First-principles data

| Compound | Space group | Case | Method | Mean distance to the nearest neighbour [Å] | Distance between the film's outermost nuclei [Å] | Shortest distance between two atoms [Å] |
|---|---|---|---|---|---|---|
| chalcopyrite CuInSe2 | I-42d | (110) surface, 4.1 Å film | r2SCAN | 2.438 | 2.712 | 2.328 |